Relaxed structures from a DFT study of these cases:
- an N dangling bond (backed by two Ga and one Al) with added F near the interface of SiO2 on the polar faces of Al0.25Ga0.75N
- an N dangling bond (backed by two Ga and one Al) near the interface of SiO2 on the polar faces of Al0.25Ga0.75N

They can include metastable forms and reference structures, such as a clean host or a free molecule. Learned potentials proposed many of the starting structures, and made any amorphous part.

A periodic cell (Al20FGa59H5N75O73Si33), relaxed in HSE06:
266
Lattice="11.4786 0 0 -0.4415 11.4701 0 0.8757 -0.6175 24.9292" pbc="T T T"
N 8.506 7.177 0.495
N 2.33 8.803 0.478
N 4.62 11.066 0.606
N 9.415 4.16 0.691
N 3.294 5.703 0.703
N 0.177 6.431 0.711
N 5.441 7.936 0.708
N 6.242 4.891 0.754
N 10.765 9.558 0.839
N 1.868 0.436 0.852
N 10.393 1.141 0.918
N 7.235 1.904 0.879
N 7.78 10.323 0.868
N 4.138 2.695 0.965
N 1.046 3.405 1.004
Ga 10.31 7.71 1.229
Ga 4.105 9.296 1.235
Al 1.069 10.061 1.243
Ga 3.736 0.851 1.311
Ga 8.032 5.408 1.25
Ga 1.933 7.02 1.281
Ga 7.234 8.51 1.321
Ga 6.792 0.086 1.364
Ga 9.027 2.392 1.402
Ga 11.127 4.73 1.387
Al 5.022 6.175 1.373
Al 9.497 10.856 1.419
Al 0.59 1.618 1.51
Ga 5.919 3.167 1.506
Ga 2.843 3.992 1.483
N 8.043 5.45 3.244
N 10.287 7.72 3.212
N 4.118 9.229 3.233
N 1.115 9.987 3.185
N 6.781 0.091 3.312
N 3.731 0.857 3.289
N 8.985 2.406 3.35
N 11.175 4.695 3.319
N 5.011 6.22 3.279
N 1.982 7.009 3.268
N 7.172 8.483 3.267
N 9.455 10.799 3.3
N 0.634 1.642 3.355
N 5.918 3.206 3.419
N 2.826 4.004 3.402
Ga 1.963 0.318 3.886
Ga 10.325 1.12 3.94
Ga 9.391 4.209 3.937
Al 6.327 4.979 3.921
Al 3.275 5.759 3.932
Ga 0.175 6.491 3.891
Ga 8.526 7.222 3.896
Al 5.434 7.99 3.869
Al 2.391 8.762 3.88
Ga 10.795 9.506 3.85
Ga 7.672 10.276 3.913
Ga 4.58 11.023 3.922
Ga 7.221 1.875 3.971
Ga 4.137 2.649 3.963
Ga 1.04 3.44 3.969
N 1.948 0.34 5.829
N 6.333 4.977 5.818
N 3.243 5.762 5.829
N 8.533 7.248 5.849
N 5.424 8.028 5.781
N 2.41 8.742 5.81
N 10.784 9.516 5.804
N 10.325 1.114 5.871
N 7.2 1.842 5.906
N 4.124 2.649 5.898
N 1.003 3.447 5.892
N 9.447 4.216 5.88
N 0.194 6.457 5.861
N 7.633 10.312 5.872
N 4.606 11.011 5.887
Al 1.936 6.989 6.429
Al 4.15 9.256 6.448
Ga 9.44 10.78 6.448
Al 6.774 0.089 6.482
Ga 3.707 0.84 6.485
Ga 0.624 1.621 6.475
Ga 8.988 2.399 6.462
Ga 5.907 3.191 6.491
Ga 2.791 3.962 6.462
Al 11.189 4.7 6.459
Ga 8.086 5.468 6.519
Ga 5.023 6.252 6.507
Ga 10.311 7.75 6.46
Ga 7.184 8.511 6.494
Ga 1.062 10.033 6.455
N 11.189 4.67 8.341
N 1.937 6.965 8.33
N 6.768 0.109 8.378
N 3.679 0.886 8.437
N 0.657 1.579 8.417
N 8.984 2.386 8.378
N 5.874 3.231 8.443
N 2.817 3.922 8.395
N 10.284 7.775 8.406
N 4.186 9.233 8.362
N 1.073 10.096 8.42
N 9.447 10.768 8.383
N 8.042 5.447 8.47
N 5.07 6.249 8.498
N 7.141 8.484 8.459
Al 4.124 2.679 8.939
Ga 0.123 6.466 8.937
Ga 2.39 8.766 8.914
Al 1.962 0.37 9.046
Ga 10.316 1.102 8.97
Ga 7.214 1.911 9.021
Ga 1.038 3.392 9.036
Ga 9.422 4.168 9.017
Ga 3.285 5.687 9.03
Ga 7.666 10.284 8.998
Ga 4.569 11.042 9.022
Al 6.327 4.954 9.137
Ga 8.521 7.243 9.102
Al 5.431 8.011 9.149
Ga 10.785 9.54 9.077
N 4.092 2.728 10.774
N 2.366 8.691 10.849
N 10.305 1.118 10.872
N 9.438 4.107 10.926
N 0.161 6.49 10.86
N 7.701 10.294 10.915
N 1.996 0.389 10.997
N 7.259 1.916 10.969
N 0.995 3.311 10.98
N 3.209 5.726 11.011
N 8.54 7.245 11.042
N 4.536 11.024 11.011
N 6.318 4.934 11.097
N 5.349 8.082 11.139
N 10.834 9.582 11.075
Al 1.882 6.956 11.165
Ga 6.799 0.114 11.513
Ga 3.806 1.001 11.489
Al 9.027 2.37 11.545
Ga 11.202 4.675 11.519
Ga 9.438 10.834 11.538
Al 0.552 1.54 11.551
Ga 5.825 3.083 11.574
Ga 2.753 3.894 11.644
Ga 1.183 10.052 11.569
Ga 8.165 5.409 11.659
Ga 10.338 7.74 11.735
Ga 7.224 8.545 11.679
Al 3.948 9.336 11.652
Ga 4.976 6.22 11.796
O 5.075 1.994 13.029
O 2.684 9.73 13.107
O 11.714 0.945 13.165
O 9.319 2.136 13.234
H 2.807 3.785 13.167
O 6.938 -0.068 13.282
O 11.378 5.151 13.254
H 10.545 7.853 13.254
O 8.692 5.256 13.374
O 7.529 8.923 13.445
O 4.972 6.062 13.624
O 9.082 11.044 13.719
Si 10.299 1.083 13.943
Si 7.498 10.414 14.03
Si 10.079 5.239 14.186
Si 5.201 2.276 14.64
O 3.263 7.698 14.65
Si 2.999 9.278 14.687
O 6.371 3.419 14.778
O 4.383 10.049 14.922
Si 4.131 6.358 14.964
O 3.726 2.711 15.142
O 10.163 4.003 15.215
O 2.994 5.222 15.227
O 10.084 6.55 15.173
O 10.63 1.459 15.476
O 6.919 10.48 15.55
O 5.609 1.018 15.552
O 1.153 3.231 15.679
Si 2.685 3.746 15.814
O 1.874 9.553 15.816
O 7.742 5.589 15.891
Si 5.375 10.921 15.852
Si 11.067 2.95 16.002
Si 7.114 4.076 16.069
O 5.034 6.569 16.334
Si 8.938 6.664 16.287
O 8.634 8.261 16.524
O 8.135 3.015 16.733
O 10.914 9.654 16.652
O 5.923 4.266 17.153
Si 0.961 9.388 17.163
O 4.902 10.577 17.349
O 2.967 3.792 17.381
Si 9.467 9.389 17.354
O 10.618 3.05 17.567
O 8.604 10.737 17.631
Si 5.576 5.759 17.667
O 9.452 6.172 17.74
O 1.063 7.925 17.9
Si 9.064 2.965 18.069
O 1.432 10.52 18.243
O 6.906 6.273 18.493
Si 3.116 4.604 18.745
O 4.373 5.63 18.727
Si 5.375 -0.462 18.905
O 8.868 1.587 18.863
Si 8.417 5.773 18.92
O 9.869 8.911 18.851
Si 8.47 0.037 18.958
O 1.809 5.531 18.969
O 4.494 0.886 19.113
O 8.575 4.161 19.061
O 6.901 -0.081 19.182
Si 1.369 7.058 19.264
Si 1.69 -0.391 19.77
O 3.378 3.419 19.796
O 4.448 9.722 19.783
O 2.11 1.156 19.965
O 2.603 7.8 19.989
Si 3.585 1.846 20.072
Si 9.951 9.842 20.184
O 11.195 10.857 20.185
O 8.896 6.492 20.278
O 11.565 6.898 20.263
O 8.666 10.796 20.267
Si 3.27 9.082 20.705
O 2.147 10.237 20.812
Si 10.173 7.129 21.047
O 10.025 8.719 21.321
O 4.346 1.898 21.491
O 5.791 -0.241 22.105
O 3.654 8.611 22.215
Si 5.238 1.172 22.598
O 10.084 6.476 22.555
O 5.382 4.241 23.206
O 2.803 4.842 23.206
O 6.158 8.657 23.188
O 1.527 0.654 23.296
O 11.451 4.336 23.267
O 1.554 7.325 23.29
O 10.24 1.929 23.393
O 6.42 1.957 23.386
O 8.784 4.094 23.402
O 7.407 6.262 23.414
Ga 6.017 10.393 23.544
O 8.202 -0.551 23.605
O 4.698 6.653 23.583
Si 2.762 8.323 23.56
O 8.719 8.334 23.594
O 4.124 0.668 23.738
Ga 7.022 3.724 23.727
Ga 1.215 5.566 23.67
Si 8.962 6.752 23.685
O 2.12 9.808 23.749
O 10.325 10.336 23.672
Si 10.226 3.473 23.797
Si 4.222 5.108 23.817
Ga 11.308 0.581 23.851
Si 6.177 7.257 23.863
Si 2.726 -0.081 24.004
Si 8.852 9.857 24.03
F 2.017 2.768 24.507
H 11.583 9.029 24.748
H 8.07 1.251 24.785
H 5.097 2.126 24.881

A periodic cell (Al20FGa59H5N75O73Si33, charge -1, net moment 1 μB), relaxed in HSE06:
266
Lattice="11.4786 0 0 -0.4415 11.4701 0 0.8757 -0.6175 24.9292" pbc="T T T"
H 4.261 2.667 0.018
N 8.506 7.197 0.501
N 2.287 8.851 0.477
N 4.633 11.047 0.621
N 9.388 4.165 0.704
N 6.22 4.903 0.739
N 3.287 5.736 0.712
N 0.174 6.448 0.703
N 5.439 7.946 0.72
N 1.892 0.403 0.928
N 7.239 1.905 0.893
N 10.756 9.575 0.875
N 7.789 10.329 0.868
N 10.364 1.129 0.97
N 4.181 2.635 1.033
N 0.998 3.384 1.116
Ga 8.008 5.421 1.236
Ga 1.947 7.021 1.245
Ga 10.311 7.716 1.229
Ga 4.093 9.285 1.221
Ga 2.82 3.962 1.308
Ga 11.133 4.727 1.332
Ga 7.217 8.519 1.317
Al 1.054 10.058 1.316
Ga 6.795 0.087 1.362
Ga 3.761 0.817 1.363
Ga 9.017 2.402 1.428
Al 4.989 6.183 1.357
Al 0.584 1.614 1.503
Ga 5.929 3.18 1.508
Al 9.483 10.853 1.461
N 8.029 5.453 3.241
N 10.275 7.72 3.22
N 4.105 9.222 3.239
N 1.1 9.974 3.234
N 6.775 0.088 3.321
N 3.728 0.837 3.334
N 2.816 3.989 3.348
N 11.158 4.7 3.302
N 5.004 6.218 3.279
N 1.971 7.011 3.263
N 7.161 8.486 3.272
N 9.441 10.79 3.335
N 0.62 1.618 3.37
N 8.974 2.406 3.373
N 5.92 3.209 3.43
Ga 1.953 0.315 3.898
Ga 10.316 1.12 3.944
Ga 4.118 2.661 3.928
Ga 1.043 3.439 3.914
Ga 9.385 4.216 3.924
Al 6.314 4.981 3.915
Al 3.257 5.735 3.884
Ga 0.171 6.485 3.869
Ga 8.514 7.221 3.888
Al 5.42 7.981 3.859
Al 2.385 8.746 3.888
Ga 10.78 9.494 3.869
Ga 7.656 10.27 3.922
Ga 4.578 11.008 3.931
Ga 7.207 1.874 3.974
N 1.937 0.333 5.846
N 6.323 4.973 5.82
N 3.231 5.752 5.808
N 8.521 7.243 5.85
N 5.414 8.022 5.781
N 2.403 8.733 5.824
N 10.771 9.508 5.823
N 10.311 1.108 5.882
N 7.188 1.835 5.915
N 4.114 2.645 5.887
N 0.992 3.441 5.868
N 9.435 4.214 5.878
N 0.184 6.45 5.856
N 7.62 10.305 5.885
N 4.6 11.001 5.902
Ga 2.777 3.954 6.435
Al 11.183 4.691 6.439
Al 1.927 6.974 6.413
Al 4.143 9.247 6.446
Ga 9.427 10.775 6.447
Al 6.764 0.083 6.484
Ga 3.701 0.84 6.471
Ga 0.614 1.624 6.459
Ga 8.976 2.397 6.454
Ga 5.891 3.186 6.477
Ga 8.075 5.463 6.51
Ga 5.005 6.243 6.487
Ga 10.3 7.736 6.452
Ga 7.171 8.501 6.489
Ga 1.054 10.024 6.452
N 11.179 4.66 8.331
N 1.927 6.954 8.327
N 6.758 0.103 8.384
N 3.67 0.879 8.436
N 0.644 1.574 8.412
N 8.972 2.381 8.377
N 5.862 3.224 8.441
N 2.806 3.913 8.382
N 10.27 7.763 8.405
N 4.177 9.223 8.366
N 1.061 10.085 8.423
N 9.433 10.761 8.388
N 8.031 5.439 8.469
N 5.058 6.241 8.492
N 7.13 8.475 8.462
Al 4.113 2.672 8.928
Ga 0.112 6.454 8.923
Ga 2.38 8.755 8.901
Al 1.949 0.364 9.027
Ga 10.305 1.098 8.959
Ga 7.202 1.907 9.014
Ga 1.029 3.386 9.021
Ga 9.412 4.161 9.007
Ga 3.276 5.674 9.015
Ga 7.652 10.275 8.994
Ga 4.558 11.033 9.013
Al 6.315 4.946 9.127
Ga 8.508 7.234 9.098
Al 5.419 7.999 9.143
Ga 10.77 9.528 9.062
N 4.081 2.717 10.77
N 2.354 8.683 10.842
N 10.292 1.111 10.866
N 9.428 4.1 10.921
N 0.149 6.48 10.851
N 7.685 10.285 10.915
N 1.979 0.379 10.985
N 7.248 1.908 10.966
N 0.986 3.302 10.972
N 3.2 5.715 11.006
N 8.528 7.236 11.042
N 4.525 11.013 11.008
N 6.308 4.924 11.094
Al 1.872 6.945 11.144
N 5.338 8.071 11.14
N 10.816 9.57 11.065
Ga 6.786 0.107 11.511
Ga 3.788 0.985 11.459
Al 0.539 1.533 11.54
Al 9.016 2.363 11.537
Ga 11.193 4.666 11.509
Ga 1.163 10.04 11.531
Ga 9.425 10.826 11.519
Ga 5.814 3.074 11.571
Ga 2.742 3.884 11.638
Ga 8.155 5.399 11.653
Ga 10.327 7.729 11.726
Ga 7.212 8.536 11.678
Al 3.936 9.324 11.652
Ga 4.966 6.209 11.791
O 5.081 2 13.034
O 2.708 9.702 13.108
O 11.703 0.941 13.157
O 9.309 2.13 13.23
H 2.797 3.776 13.162
O 11.371 5.139 13.247
H 10.537 7.841 13.245
O 6.924 -0.075 13.282
O 8.686 5.245 13.372
O 7.514 8.917 13.447
O 4.97 6.045 13.622
O 9.069 11.04 13.725
Si 10.289 1.076 13.937
Si 7.486 10.409 14.032
Si 10.073 5.229 14.18
Si 5.204 2.268 14.644
O 3.279 7.683 14.673
Si 3.005 9.261 14.69
O 6.376 3.409 14.792
Si 4.142 6.339 14.971
O 4.376 10.042 14.953
O 3.729 2.7 15.15
O 10.166 3.996 15.215
O 3.001 5.209 15.238
O 10.08 6.539 15.168
O 10.629 1.453 15.469
O 5.608 1.011 15.561
O 6.911 10.474 15.555
O 1.158 3.221 15.685
Si 2.69 3.733 15.827
O 1.859 9.529 15.8
O 7.749 5.57 15.897
Si 5.37 10.916 15.876
Si 11.07 2.941 16
Si 7.122 4.058 16.082
O 5.053 6.542 16.337
Si 8.94 6.65 16.29
O 8.627 8.245 16.524
O 10.905 9.636 16.648
O 8.145 2.996 16.739
O 5.938 4.245 17.173
Si 0.956 9.372 17.155
O 2.975 3.779 17.392
Si 9.459 9.374 17.354
O 4.903 10.576 17.375
O 10.627 3.037 17.566
O 8.598 10.724 17.634
Si 5.589 5.741 17.679
O 9.461 6.159 17.74
O 1.064 7.918 17.906
Si 9.076 2.95 18.076
O 1.431 10.521 18.214
O 6.921 6.261 18.495
O 4.384 5.618 18.732
Si 3.126 4.592 18.76
O 9.86 8.894 18.848
Si 5.375 -0.466 18.938
O 8.885 1.571 18.869
Si 8.432 5.764 18.929
Si 8.471 0.024 18.968
O 1.821 5.526 18.963
O 4.493 0.882 19.14
O 8.591 4.151 19.063
O 6.903 -0.079 19.191
Si 1.379 7.049 19.272
Si 1.681 -0.392 19.74
O 3.388 3.407 19.808
O 4.447 9.722 19.82
O 2.093 1.155 19.943
O 2.61 7.8 19.988
Si 3.572 1.834 20.099
O 11.182 10.861 20.142
Si 9.954 9.828 20.18
O 8.915 6.487 20.279
O 11.576 6.876 20.267
O 8.662 10.771 20.271
Si 3.254 9.082 20.73
O 2.124 10.236 20.788
Si 10.19 7.117 21.062
O 10.061 8.711 21.314
O 4.281 1.854 21.536
O 5.842 -0.197 22.113
O 3.591 8.624 22.25
Si 5.227 1.183 22.641
O 10.089 6.466 22.563
O 5.513 4.473 22.95
O 2.773 5.138 22.977
O 6.147 8.637 23.192
O 11.482 4.32 23.331
O 10.234 1.94 23.396
O 6.367 2.026 23.416
O 8.785 4.106 23.398
O 7.427 6.305 23.433
O 1.392 7.456 23.354
Ga 6.016 10.374 23.545
O 8.2 -0.546 23.616
O 1.58 0.921 23.614
Ga 1.201 5.64 23.643
Si 2.663 8.389 23.587
O 8.779 8.371 23.572
O 10.342 10.394 23.643
Ga 6.992 3.8 23.679
Si 4.176 4.944 23.731
O 4.661 6.61 23.667
Si 8.967 6.786 23.694
O 2.029 9.9 23.7
O 4.178 0.579 23.786
Si 10.215 3.484 23.812
Ga 11.308 0.625 23.921
Si 6.121 7.222 23.862
Si 8.879 9.887 24.03
Si 2.74 -0.04 24.104
F 3.719 3.264 24.114
H 8.079 1.268 24.799
H 11.599 9.045 24.783

A periodic cell (Al20FGa59H5N75O73Si33, charge -2), relaxed in HSE06:
266
Lattice="11.4786 0 0 -0.4415 11.4701 0 0.8757 -0.6175 24.9292" pbc="T T T"
H 4.223 2.68 0.033
N 8.491 7.204 0.505
N 2.283 8.835 0.494
N 4.611 11.044 0.628
N 9.378 4.174 0.702
N 6.209 4.902 0.738
N 3.272 5.715 0.7
N 0.162 6.437 0.708
N 5.42 7.936 0.721
N 1.856 0.409 0.919
N 7.224 1.908 0.895
N 10.739 9.568 0.868
N 7.768 10.329 0.869
N 10.361 1.135 0.971
N 4.155 2.636 1.046
N 0.981 3.374 1.174
Ga 8 5.417 1.232
Ga 1.935 6.998 1.244
Ga 10.305 7.702 1.226
Ga 4.077 9.277 1.226
Ga 2.733 3.935 1.292
Ga 11.172 4.673 1.333
Ga 7.198 8.517 1.315
Al 1.038 10.06 1.297
Ga 6.775 0.092 1.359
Ga 3.724 0.822 1.354
Ga 9.012 2.409 1.415
Al 4.963 6.166 1.355
Al 9.474 10.86 1.445
Al 0.582 1.677 1.521
Ga 5.902 3.18 1.504
N 7.997 5.455 3.24
N 10.251 7.726 3.22
N 4.085 9.218 3.244
N 1.081 9.962 3.227
N 6.751 0.086 3.32
N 3.703 0.83 3.335
N 11.101 4.732 3.334
N 4.984 6.218 3.279
N 1.952 7.001 3.268
N 7.136 8.484 3.27
N 9.411 10.784 3.325
N 0.59 1.569 3.403
N 8.952 2.406 3.369
N 5.903 3.205 3.431
N 2.831 3.996 3.38
Ga 1.018 3.439 3.776
Ga 1.928 0.301 3.895
Ga 10.29 1.113 3.932
Ga 4.096 2.661 3.92
Ga 9.358 4.221 3.919
Al 6.288 4.978 3.908
Al 3.24 5.728 3.887
Ga 0.145 6.485 3.865
Ga 8.491 7.217 3.874
Al 5.399 7.975 3.852
Al 2.362 8.736 3.876
Ga 10.756 9.496 3.85
Ga 7.632 10.267 3.905
Ga 4.553 11.006 3.92
Ga 7.189 1.875 3.962
N 0.966 3.442 5.821
N 6.294 4.97 5.819
N 3.209 5.756 5.819
N 8.49 7.238 5.842
N 5.389 8.015 5.778
N 2.377 8.728 5.822
N 10.74 9.506 5.814
N 1.916 0.322 5.856
N 10.273 1.105 5.878
N 7.159 1.832 5.91
N 4.093 2.635 5.892
N 9.398 4.21 5.881
N 0.16 6.457 5.864
N 7.589 10.299 5.875
N 4.574 10.993 5.899
Ga 0.585 1.639 6.405
Ga 8.945 2.397 6.44
Ga 2.739 3.945 6.395
Al 11.161 4.682 6.399
Al 1.901 6.97 6.408
Ga 10.27 7.729 6.43
Al 4.116 9.24 6.431
Ga 1.024 10.014 6.432
Ga 9.394 10.776 6.422
Al 6.737 0.081 6.467
Ga 3.679 0.836 6.457
Ga 5.864 3.182 6.468
Ga 8.046 5.458 6.5
Ga 4.979 6.238 6.483
Ga 7.145 8.497 6.474
N 11.149 4.656 8.309
N 1.901 6.949 8.332
N 6.726 0.1 8.37
N 3.642 0.872 8.437
N 0.604 1.58 8.376
N 8.938 2.381 8.369
N 5.833 3.221 8.44
N 2.78 3.908 8.367
N 10.23 7.75 8.386
N 4.147 9.213 8.356
N 1.02 10.07 8.415
N 9.39 10.762 8.367
N 7.999 5.434 8.464
N 5.031 6.234 8.496
N 7.098 8.47 8.453
Ga 10.272 1.099 8.927
Al 4.085 2.674 8.914
Ga 0.078 6.447 8.898
Ga 2.355 8.748 8.886
Al 1.9 0.366 8.956
Ga 7.172 1.902 9.002
Ga 1.001 3.386 8.989
Ga 9.385 4.16 8.99
Ga 3.25 5.664 9.005
Ga 10.709 9.515 9.009
Ga 7.614 10.272 8.976
Ga 4.535 11.018 8.989
Al 6.289 4.94 9.126
Ga 8.471 7.225 9.084
Al 5.392 7.991 9.137
N 10.258 1.11 10.841
N 4.055 2.7 10.774
N 11.594 6.481 10.83
N 2.315 8.69 10.844
N 1.912 0.369 10.918
N 0.962 3.304 10.948
N 9.403 4.099 10.912
N 7.639 10.284 10.899
N 7.224 1.901 10.953
N 3.172 5.711 11.009
N 8.492 7.227 11.031
N 10.735 9.556 11.011
N 4.491 10.997 10.989
N 6.285 4.918 11.096
Al 1.838 6.942 11.126
N 5.312 8.064 11.13
Ga 3.716 0.942 11.326
Ga 1.063 10.032 11.358
Ga 6.744 0.11 11.505
Al 0.501 1.542 11.5
Al 8.988 2.361 11.519
Ga 11.168 4.667 11.49
Ga 9.374 10.831 11.488
Ga 5.797 3.068 11.583
Ga 2.713 3.875 11.637
Ga 8.133 5.394 11.658
Ga 10.286 7.719 11.703
Ga 7.182 8.533 11.665
Al 3.914 9.309 11.679
Ga 4.945 6.207 11.788
O 11.7 0.968 13.125
O 5.178 2.081 13.075
O 9.296 2.142 13.214
H 2.769 3.75 13.162
O 11.383 5.146 13.226
H 10.516 7.852 13.218
O 2.874 9.59 13.164
O 6.904 -0.106 13.272
O 8.707 5.267 13.373
O 7.531 8.912 13.431
O 4.981 6.091 13.623
O 9.071 11.053 13.68
Si 10.29 1.091 13.908
Si 7.498 10.406 14.01
Si 10.098 5.24 14.177
Si 5.281 2.3 14.676
Si 3.094 9.246 14.758
O 6.424 3.46 14.865
O 3.348 7.674 14.883
Si 4.207 6.318 15.016
O 4.429 10.066 15.067
O 3.79 2.676 15.192
O 10.217 4.002 15.209
O 3.064 5.179 15.238
O 10.12 6.545 15.174
O 10.647 1.459 15.441
O 5.713 1.042 15.584
O 6.986 10.49 15.55
O 1.211 3.2 15.677
Si 2.743 3.715 15.841
O 1.88 9.556 15.798
Si 5.459 10.95 15.922
Si 11.118 2.935 15.982
O 7.823 5.557 15.956
Si 7.197 4.049 16.156
Si 9.003 6.656 16.32
O 5.158 6.457 16.36
O 8.672 8.248 16.55
O 10.926 9.67 16.678
O 8.231 2.971 16.769
Si 0.988 9.398 17.158
O 6.047 4.204 17.288
O 3.012 3.792 17.408
Si 9.485 9.387 17.389
O 5.052 10.631 17.439
O 10.708 3.028 17.557
Si 5.67 5.71 17.736
O 8.599 10.719 17.687
O 9.542 6.179 17.768
O 1.084 7.943 17.914
Si 9.168 2.942 18.101
O 1.478 10.543 18.212
O 6.996 6.258 18.542
Si 3.166 4.611 18.773
O 4.44 5.619 18.762
O 8.995 1.572 18.911
O 9.892 8.897 18.877
Si 5.446 -0.417 19
Si 8.524 0.041 19.033
O 1.871 5.559 18.953
Si 8.516 5.768 18.957
O 8.692 4.155 19.076
O 4.529 0.911 19.162
O 6.959 0.007 19.301
Si 1.422 7.078 19.278
Si 1.724 -0.371 19.738
O 3.41 3.43 19.826
O 4.504 9.751 19.845
O 2.117 1.181 19.926
O 2.66 7.839 19.968
Si 3.592 1.856 20.115
O 11.225 10.873 20.131
Si 10.009 9.83 20.208
O 8.987 6.495 20.305
O 11.636 6.885 20.29
O 8.713 10.767 20.322
Si 3.299 9.108 20.741
O 2.172 10.266 20.786
Si 10.256 7.124 21.1
O 10.144 8.721 21.341
O 4.281 1.869 21.555
O 5.823 -0.19 22.128
O 3.615 8.629 22.252
O 10.113 6.483 22.596
Si 5.214 1.191 22.668
O 5.552 4.535 22.925
O 2.778 5.103 22.967
O 6.142 8.636 23.199
O 11.466 4.325 23.302
O 1.43 7.422 23.343
O 10.23 1.943 23.4
O 6.363 2.036 23.42
O 8.782 4.109 23.391
O 7.428 6.322 23.434
O 1.568 0.829 23.469
O 8.174 -0.542 23.62
Si 2.695 8.356 23.597
O 8.776 8.385 23.559
Ga 5.991 10.371 23.56
Ga 6.992 3.805 23.679
Si 4.186 4.927 23.718
Ga 1.215 5.605 23.662
O 4.633 6.623 23.666
Si 8.965 6.803 23.703
O 2.059 9.863 23.725
O 10.32 10.412 23.66
O 4.164 0.576 23.799
Si 10.214 3.489 23.816
Ga 11.323 0.642 23.931
Si 6.105 7.217 23.863
F 3.825 3.253 24.047
Si 8.86 9.899 24.034
Si 2.72 -0.054 24.092
H 8.061 1.272 24.801
H 11.583 9.037 24.776
